First-principles data

- the gas-phase reaction Ru(C2H5)Cp(CO)2 + Si(O)(OSiH3)3 → Ru(CH3CH)Cp(CO)2 + Si(OH)(OSiH3)3, second reactant: a molecular model of a non-bridging oxygen, which is an Si-O radical; surface modeled: silica: ωB97M-V//ωB97X-D3(BJ) (remark: not checked against measurements) enthalpy of reaction at 298 K -103.6 kJ mol⁻¹, reaction Gibbs energy ΔrG at 100 °C and 1 bar -105.4 kJ mol⁻¹, reaction Gibbs energy ΔrG at 200 °C and 1 bar -106.3 kJ mol⁻¹, reaction Gibbs energy ΔrG at 300 °C and 1 bar -107.3 kJ mol⁻¹, reaction Gibbs energy ΔrG at 400 °C and 1 bar -108.6 kJ mol⁻¹
- gas-phase reaction SiMe3(iBu) → SiHMe3 + Me2C=CH2: ωB97M(2)//PBE0-D3(BJ) (remark: not checked against measurements) reaction enthalpy at 298 K 106.7 kJ mol⁻¹
- the gas-phase reaction Ru(hfac)3 + H2O → Ru(OH)(hfac)2 + Hhfac, hfac: hexafluoroacetylacetonato: ωB97M(2)//PBE0-D3(BJ) (remark: not checked against measurements) reaction enthalpy at 298 K 160.7 kJ mol⁻¹
- gas-phase reaction MoCp(CO)2(NO) → MoCp(CO)2 + NO: PBE0-D3(BJ) (remark: not checked against measurements; a ground state's spin is unsure) reaction enthalpy at 298 K 338.1 kJ mol⁻¹, entropy of reaction at 298 K and 1 bar 173 J/(mol K)
- gas-phase reaction Se(OtBu)2 + NH3 → Se(NH2)(OtBu) + tBuOH: CCSD(T)//PBE0-D3(BJ) (remark: not checked against measurements) reaction enthalpy at 298 K 0.3 kJ mol⁻¹
- gas-phase reaction N2H4 → NH2NH + H: PBE0-D3(BJ) (remark: not checked against measurements) reaction enthalpy at 298 K 324.6 kJ mol⁻¹, entropy of reaction at 298 K and 1 bar 122 J/(mol K)
- gas-phase reaction SiMe(NMe2)3 → SiHMe(NMe2)2 + MeN=CH2: r2SCAN-D4//PBE0-D3(BJ) (remark: not checked against measurements) reaction enthalpy at 298 K 163.3 kJ mol⁻¹
- gas-phase reaction WO2Et2 → WO2HEt + C2H4: ωB97M(2)//PBE0-D3(BJ) (remark: not checked against measurements) reaction enthalpy at 298 K 129.3 kJ mol⁻¹
- gas-phase reaction La(NMe2)3 + NH3 → La(NH2)(NMe2)2 + HNMe2: ωB97M-V//PBE0-D3(BJ) (remark: not checked against measurements) reaction enthalpy at 298 K 0.3 kJ mol⁻¹, ΔG_rxn at 298 K and 1 bar -8 kJ mol⁻¹, ΔG_rxn at 500 K and 1 bar -15 kJ mol⁻¹, ΔG_rxn at 700 K and 1 bar -22 kJ mol⁻¹
- the gas-phase reaction AuMe3(PMe3) + H2O → AuMe2(OH)(PMe3) + CH4: CCSD(T)//PBE0-D3(BJ) (remark: not checked against measurements) reaction enthalpy at 298 K -28.0 kJ mol⁻¹
- gas-phase reaction Nb(NEt2)5 + H2O → Nb(NEt2)4(OH) + HNEt2: ωB97M(2)//PBE0-D3(BJ) (remark: not checked against measurements) reaction enthalpy at 298 K -56.7 kJ mol⁻¹
- gas-phase reaction Ni(CH2CHCH2)2 → NiH(CH2CHCH2) + CH2CCH2: ωB97M-V//PBE0-D3(BJ) in PySCF (remark: not checked against measurements) reaction enthalpy at 298 K 289.1 kJ mol⁻¹
- gas-phase reaction H2O2 → H2 + O2: RPBE//PBE0-D3(BJ) (remark: not checked against measurements) reaction enthalpy at 298 K 90.4 kJ mol⁻¹
- TiF₄ + HI → TiF₃I + HF (gas-phase protonolysis): CCSD(T)//ωB97X-D3(BJ) (remark: the same calculation in ωB97M-V missed its lab check on transition metals' reaction enthalpies) enthalpy of reaction at 298 K 34.7 kJ mol⁻¹
- gas-phase reaction SiI3N(C(CH3)(NCH(CH3)2))(CH(CH3)2) → CH3CH(CH3)NC(CH3)NC(CH3)CH3 + SiHI3: PBE0-D3(BJ) (remark: not checked against measurements) reaction enthalpy at 298 K 180.7 kJ mol⁻¹, entropy of reaction at 298 K and 1 bar 213 J/(mol K)
- gas-phase reaction Zr(MeCp)(NMe2)3 → Zr(MeCp)H(NMe2)2 + MeN=CH2: PBE0-D3(BJ) (remark: not checked against measurements) reaction enthalpy at 298 K 187.9 kJ mol⁻¹, entropy of reaction at 298 K and 1 bar 168 J/(mol K)
- the gas-phase reaction Sb(OiPr)3 → Sb(OH)(OiPr)2 + propene: PBE0-D3(BJ) (remark: not checked against measurements) reaction enthalpy at 298 K 66.7 kJ mol⁻¹, entropy of reaction at 298 K and 1 bar 187 J/(mol K)
- gas-phase reaction MoO2Br2 + Si(NH2)(OSiH3)3 → MoO(NHSi(OSiH3)3)(OH)Br2, second reactant: a molecular model of an amino group on oxide; surface modeled: silicon oxynitride: r2SCAN-D4//ωB97X-D3(BJ) (remark: not checked against measurements; the new group bends back onto the metal, which a surface may not allow) enthalpy of reaction at 298 K -0.1 kJ mol⁻¹
- gas-phase ligand exchange Mo(CH2CHCH2)Cp(CO)2 + Zn(C2H5)2 → Mo(C2H5)Cp(CO)2 + Zn(CH2CHCH2)(C2H5): ωB97M-V//ωB97X-D3(BJ) (remark: not checked against measurements) enthalpy of reaction at 298 K 97.1 kJ mol⁻¹, reaction Gibbs energy ΔrG at 100 °C and 1 bar 89.3 kJ mol⁻¹, reaction Gibbs energy ΔrG at 200 °C and 1 bar 87.3 kJ mol⁻¹, reaction Gibbs energy ΔrG at 300 °C and 1 bar 85.3 kJ mol⁻¹, reaction Gibbs energy ΔrG at 400 °C and 1 bar 83.4 kJ mol⁻¹
- gas-phase reaction AlH2Br → AlH2 + Br: RPBE//PBE0-D3(BJ) (remark: not checked against measurements) reaction enthalpy at 298 K 397.0 kJ mol⁻¹
- the gas-phase reaction Ir(hfac)(CO)2 → Ir(hfac)(CO) + CO, hfac: hexafluoroacetylacetonate: r2SCAN-D4//PBE0-D3(BJ) (remark: not checked against measurements) reaction enthalpy at 298 K 310.9 kJ mol⁻¹
- gas-phase reaction cyclo[C(CH3)CH2CH2CH2CH2CH] → cyclo[C(CH3)CHCH2CH2CH2CH] + H: CCSD(T)//PBE0-D3(BJ) (remark: not checked against measurements) reaction enthalpy at 298 K 357.3 kJ mol⁻¹
- gas-phase reaction Al(CH3O)I2 → Al(CH3O)I + I: r2SCAN+rVV10//PBE0-D3(BJ) (remark: not checked against measurements) reaction enthalpy at 298 K 322.5 kJ mol⁻¹
- gas-phase reaction cyclo[C(CHCH3)CHCHCHCH] → cyclo[C(CHCH2)CHCHCHCH] + H: r2SCAN+rVV10//PBE0-D3(BJ) reaction enthalpy at 298 K 314.3 kJ mol⁻¹